Calculated properties

* monoclinic ordered InTe0.25Se0.25S0.5 (space group Cm): PET-OMat-S+D3(BJ) (machine-learned potential) bulk modulus B 27 GPa
* rhombohedral Tl3VSe3S (space group R3m): GGA-PBEsol bulk modulus B 27 GPa
* cubic K2RbIrH6 (space group Fm-3m): PET-OMAD-S+D3(BJ) (machine-learned potential) bulk modulus B 32 GPa
* monoclinic ordered Sr0.5Ca1.5Bi3 (space group C2): MACE-MPA-0 (machine-learned potential) bulk modulus B 35 GPa
* cubic LaZr3N4 (space group Pm-3m): GGA-PBEsol bulk modulus B 221 GPa
* rhombohedral ordered Hg0.4Zn0.6Se0.2Te0.8 (space group R3m): GGA-PBEsol bulk modulus B 48 GPa
* trigonal ordered Cd0.75Hg0.25Se0.625Te0.375 (space group P3m1): Stillinger-Weber (force field) bulk modulus B 48 GPa
* Cu2TeI3Br3 (space group P1): HSE06+D3(BJ) bulk modulus B 20 GPa
* tetragonal BaAl4GeSi2 (space group P4/mmm): GGA-PBEsol bulk modulus B 55 GPa
* Lu2MnCo2 (space group Immm): r2SCAN meta-GGA (remark: doubtful) bulk modulus B 91 GPa
* Y2Cu3In (space group Cm): MACE-MPA-0 (machine-learned potential) bulk modulus B 70 GPa
* tetragonal CsRbCdZrO4 (space group I-4): MACE-MPA-0 (machine-learned potential) bulk modulus B 32 GPa
* BaY2O3 (space group C2/m): SevenNet-0 (machine-learned potential) bulk modulus B 92 GPa
* Hf5Co (space group P4/mmm): HISS bulk modulus B 123 GPa
* trigonal Mg5ZnTe6 (space group P31m): GGA-PBEsol bulk modulus B 38 GPa
* tetragonal Au2Cu (space group I4/mmm): r2SCAN meta-GGA bulk modulus B 155 GPa
* Ga7As6Sb (space group I-4m2): PET-MAD-S 1.6+D3(BJ) (machine-learned potential) bulk modulus B 63 GPa
* tetragonal Pt2CuAl (space group I4/mmm): GGA-PBEsol bulk modulus B 221 GPa
* rhombohedral Cs3K3TeS2Se3 (space group R3): PET-MAD-S 1.6 (machine-learned potential) bulk modulus B 15 GPa
* rhombohedral Cd7S5Se2 (space group R3m): GGA-PBEsol bulk modulus B 58 GPa
* V2In (space group I4/mmm): HISS bulk modulus B 157 GPa
* monoclinic Cs5F4Br (space group C2/m): GGA-PBEsol bulk modulus B 13 GPa
* orthorhombic Mg4Bi6O13 (space group Amm2): MACE-MPA-0 (machine-learned potential) bulk modulus B 51 GPa
* rhombohedral Ga2Al5N7 (space group R3m): GGA-PBEsol bulk modulus B 197 GPa
* cubic Pd6SnPb (space group Fm-3m): PET-OMAD-S (machine-learned potential) bulk modulus B 154 GPa
* orthorhombic ordered Rb0.5Li0.5F (space group Cmcm): HSE06 hybrid DFT bulk modulus B 37 GPa
* rhombohedral ZrMo4VN6 (space group R3): PET-OMat-S (machine-learned potential) bulk modulus B 305 GPa
* YPt2Cu (space group P4/mmm): PET-OMat-S (machine-learned potential) bulk modulus B 146 GPa
* tetragonal ordered Ba0.8Sr0.2O (space group I4/m): rigid-ion Morse (force field) bulk modulus B 60 GPa
* InBPAs (space group Pmm2): GGA-PBEsol bulk modulus B 90 GPa
* hexagonal BaCaCO3F2 (space group P63/mmc): SevenNet-0 (machine-learned potential) bulk modulus B 49 GPa
* CdMg3O4 (space group P-4m2): PET-OMat-S (machine-learned potential) bulk modulus B 108 GPa